Simulation summary

crystal, space group, case, functional, remark, result, measured
NiAs-type AlP, P63/mmc, -0.5% biaxial strain in the (0001) plane, r²SCAN, -, frequency of the lowest Γ-point optical mode (negative values denote imaginary frequencies) 184.5 cm-1, -
ThC12, "Fm-3m, no. 225", -, PET-OMat-S (machine-learned potential), -, frequency of the lowest Γ-point optical mode (negative values denote imaginary frequencies) -791.2 cm-1, -
PbSi5C3Ge3, "P3m1, no. 156", -, SevenNet-0 (machine-learned potential), doubtful: it relaxed to a cell whose proportions differ from the given one's by over 8%, frequency of the lowest Γ-point optical mode (negative values denote imaginary frequencies) 33.60 cm-1, -
wurtzite indium antimonide, "P63mc, no. 186", -, r2SCAN+rVV10, -, frequency of the lowest Γ-point optical mode (negative values denote imaginary frequencies) 28.49 cm-1, -
alpha-quartz SiO2, P3221, -2% biaxial strain in the (0001) plane, GGA-PBE, -, frequency of the lowest Γ-point optical mode (negative values denote imaginary frequencies) 125.2 cm-1; average high-frequency dielectric constant 2.466, "unstrained SiO2 (α-quartz, P3121): electronic permittivity = 2.4"
MnFe2, "P-3m1, no. 164", -, GGA-PBE, "doubtful: the pseudopotential, basis or grid may have caused an error", frequency of the lowest Γ-point optical mode (negative values denote imaginary frequencies) 130.2 cm-1, -
Li2PdO2, Immm, "+3% biaxial strain in the (100) plane, other dimensions held", PET-OMat-S (machine-learned potential), -, frequency of the lowest Γ-point optical mode (negative values denote imaginary frequencies) 198.4 cm-1, -
niobium phosphide, "I41md, no. 109", at a pressure of 7.5 GPa, GGA-PBEsol, -, frequency of the lowest Γ-point optical mode (negative values denote imaginary frequencies) 190.1 cm-1, -
GeSi6C7, "R3m, no. 160", -, PET-OMAD-S (machine-learned potential), -, frequency of the lowest Γ-point optical mode (negative values denote imaginary frequencies) 102.2 cm-1, -
hcp hafnium, "P63/mmc, no. 194", -, GGA-PBEsol, -, frequency of the lowest Γ-point optical mode (negative values denote imaginary frequencies) 79.24 cm-1, -
RhIrNiAl, "R3m, no. 160", -, SevenNet-l3i5 (machine-learned potential), -, frequency of the lowest Γ-point optical mode (negative values denote imaginary frequencies) 53.64 cm-1, -
Ta6GeSi, "Pm-3, no. 200", -, GGA-PBEsol, -, frequency of the lowest Γ-point optical mode (negative values denote imaginary frequencies) 30.10 cm-1, -
ruthenium, -, (11-20)-plane biaxial strain: -2.4%, EAM (force field), -, frequency of the lowest Γ-point optical mode (negative values denote imaginary frequencies) 110.5 cm-1, -
Sn4S7Se, "P3m1, no. 156", -, PET-MAD-S 1.6+D3(BJ) (machine-learned potential), -, frequency of the lowest Γ-point optical mode (negative values denote imaginary frequencies) 19.09 cm-1, -
barium hexafluorogermanate, "R-3m, no. 166", (0001)-plane biaxial strain: +1.6%, WC, -, frequency of the lowest Γ-point optical mode (negative values denote imaginary frequencies) -38.00 cm-1, -
Zn2SeTe, P3m1, -, r²SCAN, -, frequency of the lowest Γ-point optical mode (negative values denote imaginary frequencies) 47.71 cm-1, -
ZrTe2, P-3m1, at 4 GPa, PBE+D3(BJ), -, frequency of the lowest Γ-point optical mode (negative values denote imaginary frequencies) 107.3 cm-1, -
Mn2HgTe3, Imm2, -, PET-OMat-S (machine-learned potential), not the ground state, frequency of the lowest Γ-point optical mode (negative values denote imaginary frequencies) 28.75 cm-1, -
InAlN2, "R-3m, no. 166", "+1% biaxial strain in (0001), no Poisson relaxation", GGA-PBEsol, -, frequency of the lowest Γ-point optical mode (negative values denote imaginary frequencies) 179.3 cm-1; average high-frequency dielectric constant 7.523, -
indium phosphide, -, "ε_[110] = -0.5%, uniaxial", GGA-PBEsol, -, frequency of the lowest Γ-point optical mode (negative values denote imaginary frequencies) 295.6 cm-1, -
AlWCP, "P3m1, no. 156", -, GGA-PBEsol, -, frequency of the lowest Γ-point optical mode (negative values denote imaginary frequencies) 116.7 cm-1, -
SnSiO4, "P-3m1, no. 164", -, rigid-ion Morse (force field), -, frequency of the lowest Γ-point optical mode (negative values denote imaginary frequencies) -217.6 cm-1, -
w-boron nitride, "P63mc, no. 186", under +2.25% shear between [1-100] and [11-20], non-SCC DFTB (tight binding), -, frequency of the lowest Γ-point optical mode (negative values denote imaginary frequencies) 461.3 cm-1, -
RbPb2PBr2, "P-6m2, no. 187", (0001)-plane biaxial strain: -2%, RPBE, -, frequency of the lowest Γ-point optical mode (negative values denote imaginary frequencies) 34.97 cm-1, -